Compound, Symmetry, System, Functional, Remark, Result
amorphous oxide of In and Ga in the atomic ratio 3:1, -, "O atom (neighbours In at 2.10 Å (which has 4 O), In at 2.17 Å (4 O), In at 2.18 Å (6 O), In at 2.25 Å (7 O); 2.7 Å from the defect) at an O vacancy (charge 0; the missing O was bonded to 4 In; nearest metals In at 1.7 Å, In at 2.2 Å, In at 2.4 Å, In at 2.8 Å and In at 3.3 Å), spectral broadening 1 eV, measured ZnO peak used as the energy calibration standard", LAK with a full core hole on r2SCAN geometries, not checked against measurements; a learned potential made the glass; it may ionize in a larger cell, O K-edge absorption intensity at the top of peak 1 of 3 (as a cross section) 0.98 Mb; absolute height of the 2nd of 3 peaks in the oxygen K-edge absorption spectrum 0.77 Mb; oxygen K-edge X-ray absorption cross section at peak 3 of 3 0.62 Mb
gas-phase ion-pair formation e⁻ + Ga(SMe)3 → Ga(SMe)2⁺ + SMe⁻ + e⁻, -, -, CCSD(T)//ωB97X-D3(BJ), not checked against measurements, thermochemical threshold at 0 K 8.35 eV
amorphous InGaZnO4 with 6.9 OH groups/nm², -, "C atom (in C12H33HfN4; bonded to 2 H, N and C; one of 4 alike) of reacted Hf(NEtMe)4 (turned into C12H33HfN4 (with H from the slab, on Ga and O)), surface concentration Γ = 0.43 nm⁻²", r2SCAN ΔSCF on r2SCAN+rVV10 geometries, "not checked against measurements; one small patch, and a learned potential made the glass; the surface is metastable, as it has a lower form; other products may be lower", "C 1s XPS peak shift in binding energy, referenced to C with bonds to 2 H, N and C in Hf(NEtMe)4 vapour -0.52 eV; initial-state part of the C 1s binding-energy shift relative to C bonded to 2 H, N and C in gaseous Hf(NEtMe)4 0.27 eV; ΔBE_FS of C 1s relative to C bonded to 2 H, N and C in gaseous Hf(NEtMe)4 -0.79 eV"
adatom of boron on the RuAl(110) surface terminated by a mixed aluminum–ruthenium layer, -, "1.3 B atoms per nm², energetically preferred site", RPBE on rescaled rev-vdW-DF2 geometries, the same calculation in rev-vdW-DF2 missed its lab check on pure metals, "B chemisorption energy (gas ref. BH3 − 3/2 H2, exothermic negative) -1.06 eV"
one Pt adatom at the triangular-microfaceted B step of the Os(0001) surface, -, -, transition-state theory on RPBE with r2SCAN+rVV10's prefactor, the same calculation in r2SCAN+rVV10 missed its lab check on barriers, hop frequency per pathway along the bottom of the step at 25 °C 7.1 s⁻¹; hop frequency per pathway along the bottom of the step at 100 °C 1200 s⁻¹; hop frequency per pathway along the bottom of the step at 250 °C 400000 s⁻¹; hop frequency per pathway along the bottom of the step at 400 °C 1e+07 s⁻¹
aqueous wet-etch step in which two HF together break the Ga-O bond of the Ga2O3 model Ga(OH)2(H2O)-OGa(OH)2(H2O), -, "microsolvated by 3 additional H2O, c(preassociated etchant) = 1 mol/L, entering ligand first adds to the metal center", ωB97M-V/C-PCM//B3LYP-D4, "this method missed its lab check; includes the metal's uptake of water; the metal may hold too few waters; forms with a further bridge, which can be much lower, were left out", "G_rel of the reactant complex (RC) at 25 °C, with the infinitely separated reactants set to zero -36.2 kJ/mol; ΔG‡(TS1) vs. separated reactants (Ga–F formation, 25 °C) -16.3 kJ/mol; G_rel of the 1st intermediate (intact bond, new metal-bound group other than H2O, T = 25 °C, referenced to separated reactants) -68.6 kJ/mol; ΔG of TS2 vs. separated reactants (Ga–F formation, 25 °C) -40.0 kJ/mol; Gibbs free energy of TS3 (Ga-O bond cleavage) relative to the separated reactants at 25 °C -44.7 kJ/mol"
wurtzite GaN, "P63mc, No. 186", "Li–Zn defect pair (LiGa–ZnGa), charge -1, spin 1, about Cs symmetry, nucleus: Ga with 4 N at 1.92 to 1.95 Å, 1.95 Å from the atom with the most spin", PBEsol on HSE06 geometries, -, C_Q(⁶⁹Ga) 8.08 MHz; Voronoi spin population of the atom 0.000 electrons
(101)-oriented alpha-cristobalite SiO2 with a surface concentration of 4.9 NH2/nm2, -, "reaction N-H* + MgCp2 → N-Mg(C5H5)* + CpH (first ligand exchange), 1.63 nm² supercell", HSE06-D3(BJ)//r2SCAN+rVV10 with a ωB97M-V cluster correction, "not checked against measurements; the surface is metastable, as it has a lower form", energy of reaction ΔE_r (reactants and products both separated) -0.31 eV; reaction energy from isolated reactants to adsorbed products (before desorption) -0.59 eV; gaseous product desorption energy 0.27 eV
amorphous phase of In-Ga-Zn-O with 2:3:1 cation stoichiometry, -, "O atom (bonded to 1 In and 2 Ga at 1.85 to 2.22 Å), pristine, quenched model 6", LAK on r2SCAN geometries, such values missed their lab check; a learned potential made the glass, ¹⁷O NMR quadrupolar coupling parameter C_Q -4.63 MHz
(10-14) surface of MnCl2, -, "top Mn atom (originally bonded to 5 Cl) carrying 2 Me2amd (the surface has 2 Cl fewer; Me2amd = N,N'-dimethylacetamidinate), 1.58 nm² surface cell", r2SCAN+rVV10, -, atomic charge of Mn from Bader analysis 1.43 e; Σq_Bader over the ligands -1.26 e; outward relaxation of the Mn atom 0.55 angstrom; shortest bond length between the Mn atom and the surface 2.54 angstrom; no. of Mn-surface bonds left 2
β-ZrF4(100) with one added ZrF4 unit, -, "reaction Zr* + F* + HI(g) → ZrI* + HF(g) at the added Zr atom (originally bonded to 6 F), 1.54 nm² cell", rev-vdW-DF2//r2SCAN+rVV10, not checked against measurements, ligand uptake energy (negative = exothermic) 0.37 eV
"aq. H2SO5 oxidation of GeH(SiH3)2-SiH3 (Ge-Si bond, SiGe cluster model)", -, "3 more explicit waters, c(etchant) = 1 mol/L, etchant preassembled, oxidation in one step", ωB97M-V/SMD//B3LYP-D4, "this method missed its lab check; probably too high, as this functional overestimates saddles with a long O-O bond; ωB97M-V's barriers for Ge and SiGe are far above those from measured etch rates", "activation free energy at 25 °C (largest rise from the reactants or any earlier minimum) 134.3 kJ/mol; log10 k (Eyring, per bond, k in s⁻¹, 25 °C, 1 M preassociated etchant) -10.7"